A (10-11) film of Te (about 15 Å thick, with Se for the outermost Te) was studied in GGA-PBEsol, where its electronic density of states near the Fermi level (within about 0.2 eV) equals 0.467 states/eV per atom.

ThPd<sub>2</sub>Si<sub>2</sub>(100) (I4/mmm) (10.4 Å film) was studied in r²SCAN, where its electronic density of states near the Fermi level (within about 0.2 eV) equals 0.619 states/eV per atom.

Ag(11-20) (R-3m) (7.1 Å film) was studied in GGA-PBEsol, where its electronic density of states near the Fermi level (within about 0.2 eV) equals 0.272 states/eV per atom.

WVO<sub>4</sub>(010) (Cmmm) (13.5 Å film) was studied in GGA-PBE, where its electronic density of states near the Fermi level (within about 0.2 eV) equals 0.580 states/eV per atom.